Simulation summary

[r²SCAN] MgGe(BO3)2 [R-3]: incompressibility = 168 GPa
[r²SCAN] HfIr3B [#221]: V/N = 14.2 Å³/atom
[r2SCANh] Ba3Nb5O14N [#1]: V/N = 14.0 Å³/atom
[r²SCAN] Tl2Sr2O5 [#36]: ρ = 7.80 g/cm3, energy relative to the most stable decomposition products = -8 meV atom⁻¹, energy of cohesion = 4.25 eV per atom
[r²SCAN] TiTaO3N(201) slab [#19]: specific surface energy = 1.45 J/m2
[r²SCAN] Mg3GeTe [#160], carriers: holes, per-atom: 0.1: superconducting Tc at 0.1 holes/atom (r2SCAN) = 0.0 K, Tc (anisotropic, r2SCAN, 0.1 holes/atom) = 0.0 K, r2SCAN λep at a hole doping of 0.1 h⁺/atom = 0.30, logarithmic average phonon frequency ω_log at 0.1 holes per atom in r2SCAN = 13.7 meV
[r²SCAN] Ca3GeO [Pnma]: ρ = 3.32 g/cm3, energy relative to the most stable decomposition products = -21 meV atom⁻¹, energy of cohesion = 4.34 eV per atom
[r2SCAN+rVV10] BaKrF8 [#89]: magnetization M = 0.00 μ_B/atom
[r2SCAN, for the best-conducting or the mean polarisation] Cu21OTe16 [Pm] (remark: above a zero of ε1 at 2.02 eV that is too damped to count): lowest plasmon energy (best-conducting or mean polarization) = 15.66 eV
[r2SCAN+rVV10, for the best-conducting or the mean polarisation] Pt3S2 [Immm] (remark: above a zero of ε1 at 1.00 eV that is too damped to count): lowest plasmon energy (best-conducting or mean polarization) = 20.51 eV
[r2SCAN+rVV10] orthorhombic molybdenum ditelluride: shear modulus = 16 GPa, E-modulus = 42 GPa
[Boltzmann equation in r2SCAN] AlAsO4 [Cmmm], temperature: 300, grain: 20: average κL at 300 K (BTE, r2SCAN) = 48.95 W m-1 K-1, minimum over directions of the lattice thermal conductivity κl at 300 K from r2SCAN Boltzmann transport = 25.67 W m-1 K-1, ratio of maximum to minimum directional lattice thermal conductivity at 300 K from the Boltzmann transport equation with the r2SCAN functional = 2.69, average phonon linewidth-to-frequency ratio at 300 K from the Boltzmann transport equation with r2SCAN = 0.78 %, relative coherence contribution to the lattice thermal conductivity at 300 K (BTE, r2SCAN) = 0.70 %, r²SCAN κl,avg at T = 300 K and grain size d = 20 nm = 14.4 W m-1 K-1
[r2SCAN+rVV10] LiCa2Y2AsS4 [C2/m]: theoretical energy gap = 0.76 eV
[r2SCAN+rVV10] KLaP2S6 [#14]: magnetization M = 0.00 μ_B/atom
[r²SCAN] Ga2Al3SeI9 [P3]: magnetization M = 0.00 μ_B/atom
[r²SCAN] KSrSi2O6 [#225]: ρ = 4.76 g/cm3, energy relative to the most stable decomposition products = 398 meV atom⁻¹, energy of cohesion = 5.37 eV per atom, total density of states (TDOS) at EF = 0.38 per eV per atom
[r2SCAN+rVV10] ThTc3C(221) slab [#221] (remark: perhaps lowered by a distortion): specific surface energy = 2.47 J/m2
[a learned potential, on a structure that the potential relaxed and DFT didn't] Gd5Zn2As3O5 [#156]: volume of the MLFF-optimized structure without DFT optimization = 17.18 Å³/atom, MLFF formation energy E_form of the MLFF-optimised structure without DFT re-optimisation = -2.524 eV per atom, MLIP energy above competing phases (MLIP-relaxed structure, no DFT relaxation) = 59 meV atom⁻¹
[r2SCAN+rVV10] LaY3Rh3PtSbTe3 [#160]: LTC in the direction of easiest heat flow at 300 K from the phonon Boltzmann equation at the r2SCAN level = 3.63 W m-1 K-1
[r2SCANh, of the electrons alone, at long wavelengths] cesium tetragermanate (Cs2Ge4O9) [#176]: optical anisotropy Δn = 0.038, n = 1.761
[r²SCAN] Al5Nb3O12 [#165]: incompressibility = 197 GPa
[r2SCAN+rVV10] GeAs2Te4 [#166]: ρ = 6.31 g/cm3, energy relative to the most stable decomposition products = 21 meV atom⁻¹, energy of cohesion = 2.87 eV per atom; vs experiment: density 6.26 g/cm³ (trigonal, X-ray density)
[GGA-PBEsol] CrB-type CaSi [Cmcm]: ρ = 2.46 g/cm3, total density of states (TDOS) at EF = 0.48 per eV per atom; vs experiment: density 2.39 g/cm³ (orthorhombic, 298 K)
[r²SCAN] Hf2CoCuSn2 [P-42c]: formation energy from the elements = -0.44 eV per atom